Simulation summary

PtPdCu2 [No. 225] / DFT (PBEsol) / elastic constant C44 110.1 GPa / VRH Poisson's ratio 0.401
Ca3Pd2Au7 [No. 12] / PET-MAD-S 1.6 (machine-learned potential) / V/N 20.3 Å3/atom
Ti5Si3 [P63/mcm], Bi substituting for Si, 1 in 18 / MACE-MPA-0 (machine-learned potential) / substitution energy E_sub 2.31 eV
GdMnGe2O7 [Cmme], Se substituting for O (next to 2 Ge), 1 in 28 / RS-DDH / theoretical occupied-unoccupied gap 2.354 eV / net magnetic moment of the simulation cell (spin only) 44 Bohr magnetons / largest on-site spin moment 6.929 Bohr magnetons
NbV3Te8 [No. 166], 2D sheet, 1L / rVV10 (remark: doubtful: the cells may differ in a second way, such as a distortion that only some of them made, so their differences needn't come from the stated change) / WF 4.76 eV
Ba3NiRu2Ir3As6 [No. 22] / HSE06 hybrid DFT (remark: doubtful: it includes the strain energy of another functional's geometry) / enthalpy of formation -0.80 eV/atom
Po3Bi2 [No. 166], 2D sheet, 1L / HSEsol / ionization potential 5.24 eV
Ca3Bi2Sb [No. 193], calcium-site titanium, 16.7% Ti-doped / optB88-vdW (remark: doubtful) / net magnetic moment of the simulation cell (spin only) 0.500 Bohr magnetons / largest on-site spin moment 0.433 Bohr magnetons